First-principles data

According to transition-state theory on optB88-vdW//r²SCAN+rVV10, HfCl4 adsorbed on a full inhibitor layer of (dimethylamino)dimethyl(octyl)silane (bound by SiMe2(nOct)(NMe2) + H* → SiC10H23* + C2H7N; 2.8 per nm²) on amorphous SiO<sub>2</sub> surface with an OH density of 4.1 nm⁻² (1.45 nm² supercell) (remark: not checked against measurements; one patch of a glass that a learned potential made; the slab has a lower form; with estimated vibrations) has a molecular desorption activation energy from the local Arrhenius slope at 250 °C of 0.71 eV, a log10 of the rate coefficient for molecular desorption in s⁻¹ at 150 °C of 8.0, a log10 of the rate coefficient for molecular desorption in s⁻¹ at 250 °C of 9.7 and a log10 of the rate coefficient for molecular desorption in s⁻¹ at 350 °C of 10.7.
At the r²SCAN+rVV10 level, the reaction Hf(MeCp)2Me(OMe) → C14H19HfO* + H* (by C-H scission; Hf(MeCp)2Me(OMe) = methoxo(methyl)bis(methylcyclopentadienyl)hafnium) on Ru(0001), with a full layer of H in fcc hollows (1.01 nm² cell) shows a C–H separation at the saddle point for the bond that breaks of 1.77 Å, a TS imaginary frequency (lower bound) of 429 cm⁻¹ and a ΔZPE‡ relative to the separated reactants of -0.13 eV.